Computed values

[LDA] ScInAl2As4 [P3m1], (0001) in-plane biaxial strain of +0.75%: hole conductivity effective mass (directional harmonic mean) = 0.300 m₀, ΔE vs. the undeformed cell = 0.935 meV per atom, avg. in-plane stress (+ = tension) = 0.833 GPa
[r²SCAN+rVV10] Ga3B3N5As [P3m1], (0001) in-plane biaxial strain of +1.5%: cell length a = 2.849 angstrom, c-axis lattice parameter = 17.69 angstrom, mass density = 5.162 g/cc, mean NN distance = 1.723 angstrom, shortest N–neighbor distance in the first coordination shell = 1.504 angstrom, largest N–ligand distance in the first coordination shell = 1.732 angstrom
[MACE-MPA-0 (machine-learned potential)] HfGe [Fm-3m] (remark: without LO-TO splitting): highest phonon wavenumber at q = 0 (without LO–TO splitting) = 162 cm^-1
[r2SCAN] GeSiCSn [Cm] (remark: doubtful: it includes the strain energy of another functional's geometry): formation energy from the elements = 0.41 eV atom⁻¹
[r2SCAN] Cs2Cu2TiSe4 [P42/mcm]: electron effective mass = 0.82 m₀
[GFN1-xTB (tight binding)] Al4PAs3 [Amm2]: shear modulus (VRH average) = 30.39 GPa, modulus of elasticity (Hill average) = 79.46 GPa
[revPBE] WTiO4 [Cmmm], (010) in-plane biaxial strain of +2%: atomic volume = 11.6 Å3/atom
[PBE] Pd4Ni3Ga7 [R3]: net magnetic moment μ = 0.00 μ_B/atom
[PBE] ordered MgS0.5Se0.375Te0.125 [P3m1], (0001) in-plane biaxial strain of +1.5%: electron effective mass = 0.23 m₀
[r2SCAN] Co2GaAlO5 [P63/mmc]: maximum local spin moment = 2.620 Bohr magnetons
[PBEsol] ScAlN2 [Pna21], -2.25% biaxial strain in the (100) plane, other dimensions held: calculated direct band gap = 2.354 eV
[PBEsol] In4Al2P5As [Pmm2]: mass density = 4.281 g/cc, mean NN distance = 2.471 angstrom, cell length a = 4.077 angstrom, b = 4.085 angstrom, c-axis lattice parameter = 17.31 angstrom, average distance from the In site to its 4 nearest neighbors = 2.544 angstrom